First-principles data

We ran DFT-PBEsol on Ga6InSb7 (space group I-4m2, no. 119) and found that its calculated electronic band gap is 0.00 eV.

When Pt2Mo (space group Immm, no. 71) (-3% uniaxial strain along [010]) is calculated with DFT-HSE06, the calculated electronic band gap is 0.00 eV.

We ran DFT-r2SCAN on AlGaInN3 (space group Cm, no. 8) and found that its calculated electronic band gap is 1.68 eV.

When RbCdIrIBr3Cl2 (space group P1) is calculated with DFT-HSE06, the calculated electronic band gap is 3.19 eV.

In experiments on Na3Sb (P63/mmc), the band gap is 1.1 eV (α). We ran DFT-PBEsol on hexagonal Na3Sb and found that its calculated electronic band gap is 0.44 eV.

We ran DFT-PBEsol on RhIr (space group R-3m, no. 166) and found that its calculated electronic band gap is 0.00 eV.

When SnMgPb2Se4 (space group P2/m, no. 10) is calculated with LDA (VWN), the calculated electronic band gap is 0.00 eV.

We ran DFT-HSE06 on Ga2Cs2As2O (space group C2/m, no. 12) (+6.75% shear strain between [100] and [010]) and found that its calculated electronic band gap is 1.59 eV.

We ran HSE12s on matlockite-type BaFCl (space group P4/nmm, no. 129) (+1.2% shear strain between [001] and [110]) and found that its calculated electronic band gap is 6.95 eV.

When GaIn3Sb4 (space group Pm, no. 6) is calculated with DFT-HSE06, the calculated electronic band gap is 0.19 eV.

When ZrZnIn2 (space group P4/mmm) is calculated with r2SCAN+SOC, the calculated electronic band gap is 0.00 eV.

We ran DD-r2SCANH on SrBaRbO6Br (space group R3m, no. 160) and found that its calculated electronic band gap is 4.49 eV.